With B2GP-PLYP-D3(BJ)//ωB97X-D3(BJ), we obtain for the FCO + F⁺ + 2e⁻ channel in the electron ionization of gas-phase COF2 (remark: not checked against measurements) a thermodynamic energy threshold E_thr at 0 K of 22.47 eV.
Calculations on the gas-phase dissociative electron attachment e⁻ + SeCl(OMe) → SeCl + OCH3⁻ with r2SCAN-D4//ωB97X-D3(BJ) (remark: not checked against measurements) yield a thermodynamic energy threshold E_thr at 0 K of 0.78 eV.
Calculations on the reaction C6H11* + H2 → C6H12 + H* at a full inhibitor layer of 3-hexyne (bound by hexyne + H* → C6H11*; 2.5 per nm²) on OH-terminated amorphous HfO2 (6.7 OH nm⁻²) (1.19 nm² cell, gas at 10 Pa) with transition-state theory on rev-vdW-DF2//r2SCAN+rVV10 (remark: r2SCAN+rVV10 missed its lab check on layers' densities and losses; a higher saddle may lie on the way; one patch of a glass that a learned potential made; with estimated vibrations) yield a log10 of the net turnover frequency in s⁻¹ at 150 °C, neglecting competing reactions of -30.8, a log10 of the net turnover frequency in s⁻¹ at 250 °C, neglecting competing reactions of -24.4, a log10 of the net turnover frequency in s⁻¹ at 350 °C, neglecting competing reactions of -20.0 and a log10 of the net turnover frequency in s⁻¹ at 450 °C, neglecting competing reactions of -16.8.
Calculations on the reaction Si-H + CH3OH → Si-OCH3 + H2 of one molecule with one Si-H bond in amorphous SiN:H network in which H makes up 20% of the atoms (Si44N62H26 cell) (at one 1.48 Å bond picked for a low transition state, with the attacked Si bonded to 1 H and 3 N, and the leaving H to 1 Si) with PBE0-D3(BJ) on r2SCAN+rVV10 geometries (remark: barely checked against measurements; the glass is a bond-switching model; probably about 0.2 eV too low, to judge by coupled cluster on molecules) yield a relative TS energy ΔETS (w.r.t. the gas-phase reactant and guest-free glass) of 0.72 eV and an E_act with respect to the molecule's most favorable state next to the bond of 1.56 eV.
Calculations on the reaction Br2 + InCl2(SbH2)(H2O) → SbH2Br + InBrCl2(H2O) in aqueous solution (undissociated molecules at 1 mol/L in pure water, no explicit solvent) with DLPNO-CCSD(T)/CBS//B3LYP-D4 plus ωB97M-V/SMD solvation (remark: checked against only a few measurements) yield a change in Gibbs energy on reaction at 25 °C of -216.2 kJ/mol.
Calculations on disorder due to antisite defects in hexagonal pentatitanium trisilicide (space group P6_3/mcm) (long-range order parameter 0.76, where 1 is ordered and 0 random) with r2SCAN on PBEsol geometries yield a DOS at EF of 0.71 states/(eV atom) and an E − E_perfect per atom of 0.247 eV/atom.
With r2SCAN+rVV10, we obtain for perovskite SrTiO3 ((001) film at -1% biaxial strain, space group I4cm, pseudocubic axes a ≤ b) (remark: not checked against measurements) a unit-cell edge length a of 3.858 angstrom, a unit-cell dimension b of 3.858 angstrom, a c-axis lattice constant of 3.940 angstrom, a cell volume per formula unit of 58.66 Å³ and an average cation–anion–cation bond angle between linked octahedra of 172.3 °.
Calculations on the step running along the [-12-10] direction on the (10-10) facet of hexagonal ruthenium metal (space group P6_3/mmc) (unreconstructed, terrace ending in a close pair of planes, one layer high, from the vicinal (30-31) surface with terraces 12.7 Å wide, lowest-energy edge termination in PBEsol, whose least coordinated atom is Ru with 8 neighbours) with PBEsol (remark: such dipoles came out smaller than the few measured ones) yield a step-edge dipole p_step per unit cell along the step (positive if the work function drops) of -0.031 D.
Calculations on 3-atom Sn cluster on α-cristobalite SiO2(101) with 4.9 F per 100 Å² (lowest flat-lying form) with r2SCAN+rVV10 yield a shortest Sn-Sn bond length in the cluster of 2.84 angstrom, a shortest distance to a surface F atom of 3.57 angstrom, a net atomic charge summed over the cluster, Bader method of 0.11 e, a ms of the cluster (Hirshfeld, net) of 1.9 μ_B and an E_adh (vs. isolated cluster at its as-adsorbed geometry, positive if bound) of 0.36 eV.
With scalar-relativistic PBE0, we obtain for a single gas-phase pair of neutral Sc and Bi atoms (lowest electronic state found, head-on collision, by centre-of-mass energy) (remark: not checked against measurements; lacks spin-orbit coupling, which matters here) a distance of closest approach at 1 eV of 2.080 angstrom, a distance of closest approach at 3 eV of 1.971 angstrom, a distance of closest approach at 10 eV of 1.761 angstrom, a distance of closest approach at 30 eV of 1.494 angstrom and a distance of closest approach at 100 eV of 1.180 angstrom.
With optB88-vdW//rev-vdW-DF2, we obtain for CH3CH2CH adsorbed on Co/Si-terminated CoSi(100) (remark: the same calculation in rev-vdW-DF2 missed its lab check) an E_f (vs. CH4(g), H2(g)) of 1.83 eV.
With DD-PBE0, we obtain for the N_O defect in a-Ga-Zn-O (Ga/Zn = 1/2) (at an O site originally bonded to Ga at 1.83 Å, Ga at 1.85 Å, Zn at 1.99 Å) (remark: a learned potential made the glass; not checked against measurements, and a related check on crystals missed; one site in one model) a (+/−) thermodynamic transition level below the conduction band edge of 2.06 eV and a (+/−) thermodynamic transition level above the valence band edge of 1.91 eV.
Calculations on an Al–vacancy defect pair (Al_Ti–Va_O) in anatase (titania) (charge +2, spin 1/2, about C1 symmetry, nucleus: O with 3 Ti at 1.92 to 2.00 Å, 2.73 Å from the atom with the most spin) with r2SCAN on HSE06 geometries (remark: the defect's images may have set the spin's place; in a test radical the isotropic part was over 25% off the all-electron value) yield an isotropic part of the ¹⁷O hyperfine tensor of -9.92 MHz and an anisotropic part b of the ¹⁷O hyperfine interaction (A∥ = a_iso + 2b) of -7.44 MHz.
Calculations on the Rh(CO) + Br⁺ + 2e⁻ channel in the electron ionization of gas-phase RhBr(CO) with PBE0-D3(BJ)//ωB97X-D3(BJ) (remark: not checked against measurements) yield a thermodynamic energy threshold E_thr at 0 K of 14.65 eV.
With harmonic transition-state theory on r2SCAN+rVV10//rev-vdW-DF2, we obtain for the reaction CO* → C* + O* on Al-terminated Al3Ti(110) (remark: the same calculation in rev-vdW-DF2 missed its lab check on barriers) a log10(k1/s⁻¹), forward step, T = 200 °C of 4.5, a log10(k1/s⁻¹), forward step, T = 300 °C of 5.7, a log10(k1/s⁻¹), forward step, T = 400 °C of 6.6, a log10 of the site-normalized backward rate constant in s⁻¹ at unit coverages, 300 °C of -4.9 and a log10 of the reactive sticking coefficient at 300 °C of -0.1.
Calculations on the reaction HMe-amd* → Me-amd* + H* on Al/Ni-terminated NiAl(110) (HMe-amd: N,N'-dimethylacetamidine, Me-amd: N,N'-dimethylacetamidinate) with rev-vdW-DF2 yield a d(N–H) at the transition state for the bond being cleaved of 1.37 angstrom, a ν‡ (magnitude of the imaginary frequency, fixed slab) of 950 cm⁻¹, a total net Bader charge of the adsorbed species in the TS geometry of -0.61 e and a zero-point vibrational energy correction to the forward reaction barrier of -0.19 eV.